Simulation summary

At the r2SCAN level, Tl4CaO3 [C2/m] shows a density of 8.70 g/cm³ and a cohesive energy of 3.61 eV/atom.
According to r2SCAN, full-Heusler Co2ZrSn has a density of 8.87 g/cm³, an energy above competing phases of -39 meV/atom, a cohesive energy of 5.00 eV/atom and a states at Fermi level of 0.19 per eV per atom. Experimentally, it has a density of 8.99 g/cm³ (AlCu2Mn type, X-ray density).